First-principles data

crystal & symmetry & system & functional & remark & substitution energy E$_{sub}$ [eV] \\
\hline
Ir1 Ru1 Sn1 Ti1 & I-4m2, #119 & Zn$_{\mathrm{Sn}}$ center, sublattice concentration 1/8 & AM05 & doubtful: it includes the strain energy of another functional's geometry & 0.09 \\
SnGe3O8 & C2 & B substituting for Ge (site 2 of 2), 1 in 6 & HSE06 & - & 0.94 \\
Ruddlesden-Popper Ba2ZrO4 & I4/mmm & Ca substituting for Zr, 1 in 5 & TM & doubtful: it includes the strain energy of another functional's geometry & 6.79 \\
In1 La2 N1 Sr1 & P2/m, #10 & Al$_{\mathrm{In}}$ center, sublattice concentration 1/6 & r2SCAN & - & 0.87 \\
Al3 As1 Sb2 & Pm, #6 & Mg$_{\mathrm{Al}}$ center (site 4 of 6), sublattice concentration 1/12 & rSCAN & doubtful: it includes the strain energy of another functional's geometry & 0.31 \\
Ti2CoGa & P4/mmm & Ni substituting for Co, 1 in 8 & MACE-MPA-0 (machine-learned potential) & - & 0.01 \\
H2 I3 & Fdd2, #43 & Te$_{\mathrm{I}}$ center (site 1 of 2), sublattice concentration 1/18 & r2SCAN+D3(BJ) & doubtful: it includes the strain energy of another functional's geometry & -0.46 \\
Ti3TaAl2N2 & P3m1 & O substituting for N (next to 3 Ta and 3 Ti), 1 in 8 & r2SCAN+D3(BJ) & - & -0.66 \\
rock-salt InSe & Fm-3m & Ru substituting for In, 1 in 16 & PBEsol & doubtful & 0.73 \\
cubic palladium diselenide & - & Mg$_{\mathrm{Pd}}$ center, sublattice concentration 1/8 & SevenNet-0 (machine-learned potential) & - & -1.63 \\
Si7 Zr10 & P-31m, #162 & Ga$_{\mathrm{Si}}$ center (6-fold site), sublattice concentration 1/21 & PBEsol & - & 1.00 \\
LaIr4Zn8 & C2/m & Hg substituting for Zn (next to 4 Ir and 6 Zn), 1 in 16 & PBEsol & - & 0.89 \\
hcp aluminum & - & Pb$_{\mathrm{Al}}$ center, sublattice concentration 1/48 & r2SCAN+SOC & doubtful & 1.90 \\
Al2 Bi1 La1 O6 & R32, #155 & Pb$_{\mathrm{Bi}}$ center, sublattice concentration 1/4 & PET-OMat-S (machine-learned potential) & - & 0.43 \\
Ba1 O6 Ru2 Sr1 & I-42m, #121 & Nb$_{\mathrm{Ru}}$ center, sublattice concentration 1/6 & PBEsol & - & -6.67 \\
Ni1 O1 Zr3 & Cmcm, #63 & Ge$_{\mathrm{Ni}}$ center, sublattice concentration 1/6 & r2SCAN+rVV10 & - & -0.62 \\
Ag1 Ge1 Sc1 & P-6m2, #187 & Al$_{\mathrm{Ge}}$ center, sublattice concentration 1/12 & HSE06 & - & 0.15 \\
Ca2Ni4PAs3 & P-4m2 & Se substituting for P, 1 in 4 & r2SCAN & - & 0.30 \\
Ta2Ni2GeSi & Pmc21 & As substituting for Si, 1 in 4 & optB88-vdW & doubtful: it includes the strain energy of another functional's geometry & 0.87 \\
Pd5 Si1 Y1 & P4/mmm, #123 & Ni$_{\mathrm{Pd}}$ center (12-fold site), sublattice concentration 1/20 & r2SCAN+rVV10 & - & 1.24 \\
Cu3 F1 S3 Te1 & R3m, #160 & Al$_{\mathrm{Te}}$ center, sublattice concentration 1/4 & PBEsol & - & -3.39 \\
Br1 Cs2 Hf1 I5 & I4mm, #107 & Cl$_{\mathrm{Br}}$ center, sublattice concentration 1/4 & PBEsol & - & -0.36 \\
C2 Ge2 Nb3 Ti1 & P3m1, #156 & Zr$_{\mathrm{Ti}}$ center, sublattice concentration 1/4 & r2SCAN+SOC & doubtful: it includes the strain energy of another functional's geometry & 0.02 \\
MgCd2Hg2Te5 & Cm & Au substituting for Hg (site 1 of 2), 1 in 6 & PET-MAD-S 1.6 (machine-learned potential) & - & 0.77 \\